DFT results

Compound & System & Functional & Remark & Result \\
\hline
clean W(110) surface & reaction MoCl5 → MoCl4* + Cl* at a full inhibitor layer of isopropanol (bound by iPrOH → C3H7O* + ½ H2; 4.0 per nm²), less one molecule per cell,, in-plane cell area 1.48 nm², pressure of the gas 10 Pa & transition-state theory on optB88-vdW//r²SCAN+rVV10 & not checked against measurements; from a constrained structure, not a true saddle; its electronic state is in doubt; other bonds change too; the inhibitors move aside, over an unknown barrier; with estimated vibrations & log10 of the back-reaction rate constant in s⁻¹ at 400 °C 11.4 \\
clean Mo(110) surface & reaction Mo(C6H6)2 → C12H11Mo* + H* (by C-H scission) at a full inhibitor layer of bis(dimethylamino)dimethylsilane (bound by SiMe2(NMe2)2 → SiC6H17N2* + ½ H2; 2.0 per nm²), less one molecule per cell,, in-plane cell area 1.54 nm², pressure of the gas 10 Pa & transition-state theory on r²SCAN+rVV10 & not checked against measurements; an unconfirmed saddle; its electronic state is in doubt; the inhibitors move aside, over an unknown barrier; with estimated vibrations & log10 of the back-reaction rate constant in s⁻¹ at 250 °C 11.3 \\